{"formula": "Sc2Hf3Si4", "sg": "P21/c", "xc": "r2SCAN", "average Bader volume per Sc atom [Å³]": 12.0, "average Bader volume per Hf atom [Å³]": 15.3, "average Bader volume per Si atom [Å³]": 23.8}
{"formula": "TlAg2CdCl8", "sg": "P2/m", "xc": "r2SCAN+rVV10", "average Bader volume per Tl atom [Å³]": 18.1, "average Bader volume per Ag atom [Å³]": 17.9, "average Bader volume per Cd atom [Å³]": 15.9, "average Bader volume per Cl atom [Å³]": 28.5}
{"formula": "C7H5NO3S", "sg": "P21/c, No. 14", "xc": "r2SCAN+rVV10", "average Bader volume per C atom [Å³]": 10.3, "average Bader volume per H atom [Å³]": 5.4, "average Bader volume per O atom [Å³]": 18.8, "average Bader volume per N atom [Å³]": 14.4, "average Bader volume per S atom [Å³]": 6.0}
{"formula": "InCo2Y6", "sg": "Immm, No. 71", "xc": "r2SCAN", "average Bader volume per Y atom [Å³]": 22.0, "average Bader volume per Co atom [Å³]": 27.5, "average Bader volume per In atom [Å³]": 45.5}